VNi(110) (space group P4/nmm, tetragonal), d_slab = 10.4 Å / MVS / theoretical band gap 0.00 eV
Ca2Zn3Al (space group P63/mmc), (10-10) surface, 14.5 Å film / PET-OMat-S (machine-learned potential) / surface energy 0.59 J/m2
La₂AuGa₇ (space group P-4m2, tetragonal), neutral interstitial La, supercell of 30 atoms / r2SCAN+D4 / density of states within about 0.4 eV of the Fermi level 0.338 states/eV per atom
KAgF₅ (space group C2/m, monoclinic) / mBEEF (remark: doubtful: it includes the strain energy of another functional's geometry) / formation energy -1.71 eV/atom
GaAl₅P₅As (space group Pm, monoclinic), Sn atom occupying a P lattice site (site 3 of 5), 1 of 10 replaced / PBEsol / theoretical gap between filled and empty levels 0.000 eV
rock-salt GaTe (space group Fm-3m), (110) surface, 6.1 Å film / r²SCAN / mean distance to the nearest neighbour 2.863 Å / distance between the film's outermost nuclei 4.048 Å / shortest distance between two atoms 2.830 Å
Pd2AuCu9 (space group P4/mmm), Pt substituting for Cu (site 2 of 4), 1 in 36 / HSE06 (remark: doubtful: it includes the strain energy of another functional's geometry) / substitution energy -0.10 eV
double perovskite La₂FeCoO₆ (space group R-3, rhombohedral) / PBEsol0 / theoretical widest gap near the Fermi level 3.660 eV / theoretical gap between filled and empty levels 3.660 eV / largest spin moment on one atom 4.127 μB
TiNb₄C₄(001) (space group I4/m, tetragonal), d_slab = 6.7 Å / HSE06 (remark: doubtful: it includes the strain energy of another functional's geometry) / surface energy 1.84 J/m2
TaW2Mo (space group P4mm), (110) surface, 6.7 Å film / WC / theoretical band gap 0.00 eV
CdHgZn₂S₃Se (space group Cm, monoclinic) / PBEsol / theoretical band gap 0.74 eV
Cs₂SbOF₅ (space group I4mm, tetragonal) / r²SCAN / theoretical widest gap near the Fermi level 3.973 eV / theoretical gap between filled and empty levels 3.973 eV